DFT results

Crystal  System  Theory  Remark  Result
amorphous SiO2 surface bearing 4.1 OH groups per nm²  triisobutylaluminium adsorbed on a full inhibitor layer of (dimethylamino)trimethylsilane (bound by SiMe3(NMe2) + H* → SiC3H9* + C2H7N; 2.8 per nm²), surface cell area 1.45 nm²  transition-state theory on HSE06-D3(BJ)//r2SCAN+rVV10  not checked against measurements; one patch of a glass that a learned potential made; the slab has a lower form; with estimated vibrations  log10 of the rate constant for non-dissociative desorption in s⁻¹ at 150 °C 11.1; log10 of the rate constant for non-dissociative desorption in s⁻¹ at 250 °C 12.7
bare Cu(111) slab  bis(ethylcyclopentadienyl)ruthenium adsorbed on a full inhibitor layer of butyltrihydroxysilane (bound by Si(nBu)(OH)3 → SiC4H11O3* + ½ H2; 5.4 per nm²), less one molecule per cell,, surface cell area 1.48 nm²  transition-state theory on optB88-vdW//r2SCAN+rVV10  not checked against measurements; the reference layer relaxed to a lower form; with estimated vibrations  log10 of the rate constant for non-dissociative desorption in s⁻¹ at 150 °C 10.4; log10 of the rate constant for non-dissociative desorption in s⁻¹ at 250 °C 11.9; log10 of the rate constant for non-dissociative desorption in s⁻¹ at 350 °C 12.9